Measurements on Cu (fcc, Fm-3m) find a mean surface energy of 1.7 J/m².
Task: estimate the DFT (PBEsol) result for the (311) face of copper (Cu).
Answer: γ_surf 1.94 J/m^2

Task: estimate the r2SCAN meta-GGA result for the InAl(BO3)2 (10-14) surface in R-3, rhombohedral.
Answer: γ_surf 0.96 J/m^2

Q: What does r2SCAN meta-GGA give for the (101) surface of Al2SeO6 in Pnnm?
A: The γ_surf is 1.02 J/m^2.

Task: estimate the r2SCAN meta-GGA result for the Ti2NbBi (102) surface in P42/mmc, tetragonal.
Answer: γ_surf 1.51 J/m^2